Ag2ZnSiO4 (Pc) / r²SCAN+rVV10 / frequency of the lowest-lying optic mode at the zone centre: 39 cm^-1 / highest zone-centre phonon wavenumber with the longitudinal-optical (LO) correction: 963 cm^-1
Mg2HgS3 (Cmc21) / r²SCAN+rVV10 / frequency of the lowest-lying optic mode at the zone centre: 36 cm^-1 / highest zone-centre phonon wavenumber with the longitudinal-optical (LO) correction: 409 cm^-1
fresnoite-type K2O8V3 / r2SCAN / frequency of the lowest-lying optic mode at the zone centre: 44 cm^-1
CrVMoO7 (P-1) / r²SCAN+U / frequency of the lowest-lying optic mode at the zone centre: 63 cm^-1
Sr2Mn2O5 (Pbam) / r2SCAN / frequency of the lowest-lying optic mode at the zone centre: 86 cm^-1
monoclinic As4Ca3Ge2 (P21/c, no. 14) / r²SCAN+rVV10 / frequency of the lowest-lying optic mode at the zone centre: 44 cm^-1 / highest zone-centre phonon wavenumber with the longitudinal-optical (LO) correction: 294 cm^-1 / max. principal static dielectric constant ε_s: 17.4
tetragonal AlGa3P4 (I-42m, no. 121) / r²SCAN+rVV10 / frequency of the lowest-lying optic mode at the zone centre: 113 cm^-1 / highest zone-centre phonon wavenumber with the longitudinal-optical (LO) correction: 467 cm^-1
Mn4Ta2O9 (P-3c1) / r²SCAN+U / frequency of the lowest-lying optic mode at the zone centre: 61 cm^-1
calcite-type GaBO3 (R-3c) / r2SCAN / frequency of the lowest-lying optic mode at the zone centre: 223 cm^-1 / maximum phonon frequency ω_max at the Gamma point (no NAC): 1251 cm^-1
monoclinic Pb5S17Sb8 (C2/c, no. 15) / r²SCAN+rVV10 / frequency of the lowest-lying optic mode at the zone centre: 15 cm^-1 / highest zone-centre phonon wavenumber with the longitudinal-optical (LO) correction: 340 cm^-1 / average frequency of the IR-active modes: 42 cm^-1
monoclinic CrNa2O4Rb (P21/m, no. 11) / r²SCAN+U / frequency of the lowest-lying optic mode at the zone centre: 49 cm^-1
tetragonal Ag2MnS4Si (I-4, no. 82) / r2SCAN / frequency of the lowest-lying optic mode at the zone centre: 29 cm^-1
triclinic Ni9O10Zn (P-1, no. 2) / r²SCAN+U / frequency of the lowest-lying optic mode at the zone centre: 154 cm^-1
monoclinic GdO6RuSr2 (P21/c, no. 14) / r2SCAN / frequency of the lowest-lying optic mode at the zone centre: 81 cm^-1
BiTeO4 (Cc) / r²SCAN+rVV10 / frequency of the lowest-lying optic mode at the zone centre: 57 cm^-1 / highest zone-centre phonon wavenumber with the longitudinal-optical (LO) correction: 756 cm^-1
monoclinic Ca5O6V (C2/m, no. 12) / r2SCAN / frequency of the lowest-lying optic mode at the zone centre: 188 cm^-1
CuZn2GaTe4 (I-42m) / r²SCAN+rVV10 / frequency of the lowest-lying optic mode at the zone centre: 56 cm^-1 / highest zone-centre phonon wavenumber with the longitudinal-optical (LO) correction: 216 cm^-1
orthorhombic tetracalcium aluminoferrite (Ima2, no. 46) / r²SCAN+U / frequency of the lowest-lying optic mode at the zone centre: 74 cm^-1
Li2NiSiO4 (Pmn21) / r²SCAN+U / frequency of the lowest-lying optic mode at the zone centre: 122 cm^-1
hexagonal GeTi2 (P63/mmc, no. 194) / rev-vdW-DF2 / frequency of the lowest-lying optic mode at the zone centre: 122 cm^-1 / maximum phonon frequency ω_max at the Gamma point (no NAC): 309 cm^-1
tetragonal BaIn6Zn (P4/mmm, no. 123) / r2SCAN / frequency of the lowest-lying optic mode at the zone centre: -30 cm^-1 / maximum phonon frequency ω_max at the Gamma point (no NAC): 172 cm^-1
triclinic Mn4O7 (P-1, no. 2) / r2SCAN / frequency of the lowest-lying optic mode at the zone centre: 148 cm^-1
monoclinic Bi2CoMnO6 (C2/c, no. 15) / r²SCAN+U / frequency of the lowest-lying optic mode at the zone centre: 64 cm^-1
Ag2MnGeS4 (I-4) / r2SCAN / frequency of the lowest-lying optic mode at the zone centre: 29 cm^-1